Q: What does DD-PBE0 on r2SCAN geometries give for an Ni atom inserted into amorphous MgSiO$_3$ (in charge state +2, E$_F$ = (E$_{VBM}$ + E$_{CBM}$)/2, averaged over the most favourable site per cell) (remark: not checked against measurements; a learned potential made the glass; the glass settled further in some cells)?
A: The solution energy (against a free Ni atom) is -3.35 eV.

Task: estimate the transition-state theory with Eckart tunneling on r2SCAN-D4//ωB97X-D3(BJ) result for the gas-phase oxidative addition Ir(hfac)(CO) + CH4 → IrH(hfac)(CH3)(CO) (hfac: hexafluoroacetylacetonate) (remark: the same calculation in ωB97M-V missed its lab check on rates; in ωB97M-V at 300 °C it's limited by collisions, so only an upper bound; overstated, as the saddle lies below the reactants; may be far slower at low pressure).
Answer: log10 of the rate constant in cm³ molecule⁻¹ s⁻¹ (100 °C, high-pressure limit) -9.3, log10 of the rate constant in cm³ molecule⁻¹ s⁻¹ (200 °C, high-pressure limit) -9.2, log10 of the rate constant in cm³ molecule⁻¹ s⁻¹ (300 °C, high-pressure limit) -9.2 and log10 of the rate constant in cm³ molecule⁻¹ s⁻¹ (400 °C, high-pressure limit) -9.1

Q: What does r2SCAN on r2SCAN+rVV10 geometries give for a C atom (in CH3O3S; bonded to 3 H and S) of the adsorbed product of the step OH* + MeSO3H → O3SMe* + H2O on hydroxylated bixbyite Y2O3(111), with 3.1 bridging OH per nm² (coverage 0.52 per nm²) (remark: the product may have lower forms)?
A: The Bader charge of C (ground state) is -0.18 e, the Bader charge of C (with the core hole, counting its charge) is -1.18 e and the adsorbate's gain of Bader electrons with the core hole (which overstates the charge transfer) is 0.10.

Task: estimate the DD-PBE0 result for N on O's site in amorphous InGaZnO4 of low density (4.75 g/cm³) (at an O site originally bonded to Ga at 1.84 Å, In at 2.04 Å, In at 2.11 Å) (remark: a learned potential made the glass; not checked against measurements, and a related check on crystals missed; a single hole may be bound too weakly; one site in one model).
Answer: effective correlation energy U -0.30 eV

Q: What does HSE06 give for the As_Ga substitutional defect near the Al$_2$O$_3$/In$_{0.5}$Ga$_{0.5}$As(001) interface (cation-terminated In$_{0.5}$Ga$_{0.5}$As face) (3.1 Å into the In$_{0.5}$Ga$_{0.5}$As from interface 1, the upper cation-terminated (001) face of In$_{0.5}$Ga$_{0.5}$As against Al$_2$O$_3$, site bonded to 4 As) (remark: one site in one model)?
A: The net spin moment (charge state +2) is 0.00 μB, the length of the As atom's shortest bond, to As (charge state +2) is 2.417 Å and the intrinsic atomic orbital (IAO) charge of the As atom (charge state +2) is 0.35 e.

Q: What does r2SCAN+rVV10 give for the nonpolar orthorhombic Pbcn polymorph of HfO$_2$ in which La occupies 3.12% of the metal positions and H occupies 1.56% of the anion positions (unstressed, disorder represented by a single Hf$_{31}$LaO$_{63}$H quasirandom cell) (remark: not checked against measurements)?
A: The shortest edge of the pseudocubic cell is 4.930 Å, the middle edge of the pseudocubic cell is 5.210 Å and the longest edge of the pseudocubic cell is 5.705 Å.

Task: estimate the r2SCAN result for an In atom (bonded to 5 O and 1 H; to 5 O without the defect; 2.31 Å from the defect) at an O vacancy with one H 3.7 Å away (charge +1; as H on metal; the missing O was bonded to 3 In and 1 Zn; the metals nearest to the vacant site are Zn at 1.6 Å, In at 2.1 Å, In at 2.6 Å, Zn at 3.0 Å and In at 3.0 Å) in a-InGaZnO (In:Ga:Zn = 5:1:3) (remark: not checked against measurements; a learned potential made the glass; without the cell's charged background, about 0.2 eV higher per unit of positive charge; with the core hole its sign may differ).
Answer: initial-state In 1s binding-energy shift (relative to its element's mean in the defect-free film) -0.02 eV and initial-state In 1s binding-energy shift (relative to the same atom without the defect) 0.01 eV

Task: estimate the transition-state theory on PBEsol with r2SCAN+rVV10's prefactor result for a V adatom on Ir(100) (remark: the same calculation in r2SCAN+rVV10 missed its lab check on barriers).
Answer: rate per path of hopping in the easiest direction (25 °C) 2.4e-06 s⁻¹, rate per path of hopping in the easiest direction (100 °C) 0.012 s⁻¹, rate per path of hopping in the easiest direction (250 °C) 190 s⁻¹ and rate per path of hopping in the easiest direction (400 °C) 41000 s⁻¹

Q: What does PBEsol give for the band of the symmetric N-C stretch of CH2 bonded to C and N (mixed with the antisymmetric Hf-N stretch of N bonded to two C and Hf; skeletal bend at N bonded to two C and Hf; the lower in wavenumber of 2 such; one mode per cell) at the reacting site after the step Si-H* + Hf(NEt2)4 → Si-Hf(NEt2)3* + HNEt2 on H-saturated Si(100)-2×1 (two H per dimer, one on each Si) (1.2 nm² surface cell) (remark: not checked against measurements; the product may have lower forms; rough, from few k-points)?
A: The infrared intensity (per cell, summed over both in-plane directions) is 30 km/mol.

Q: What does harmonic transition-state theory on optB88-vdW//rev-vdW-DF2 give for SiF$_3$N(CH$_3$)$_2$(ads) → N(CH$_3$)$_2$(ads) + SiF$_3$(ads) on mixed-terminated (Ni/Si) NiSi(111) (remark: the same calculation in rev-vdW-DF2 missed its lab check on barriers)?
A: The log10 of the reaction probability per collision from the gas (300 °C) is -1.6.

Q: What does HSE06 give for the cadmium-vacancy pair (Cd$_{Ga}$–V$_{N}$) in wurtzite GaN in P6$_3$mc, No. 186 (charge +1, spin 1/2, about Cs symmetry, nucleus: Ga with 4 N at 1.93 to 1.99 Å, 6.23 Å from the atom with the most spin, mean of 2 alike) (remark: this charge is never the stable one)?
A: The quadrupole coupling eQVzz/h of ⁶⁹Ga is 12.7 MHz, the field-gradient asymmetry η is 0.47, the net spin on the atom (in its Voronoi cell) is 0.003 electrons, the net s spin on the atom (in its PAW sphere) is 0.001 electrons, the net p spin on the atom (in its PAW sphere) is 0.002 electrons and the net d spin on the atom (in its PAW sphere) is 0.001 electrons.

Q: What does r2SCAN ΔSCF on HSE06 geometries give for an In atom (bonded to 5 O at 2.08 to 2.20 Å; 3.4 Å from the defect's centre; 6.4 Å into the amorphous InGaZnO4 from the other interface) at an O vacancy with added 2 H (charge +4; 6.0 Å into the amorphous InGaZnO4 from the interface) in a stack of a-SiO$_2$/a-InGaZnO$_4$ stack (remark: atoms' shifts narrowly missed their lab check; one small model of the interface; includes a wider rearrangement of the stack; an unsure alignment; the passivant doesn't stay bonded at the defect)?
A: The core-level In 3d binding-energy shift (relative to the same atom without the defect) is 0.87 eV.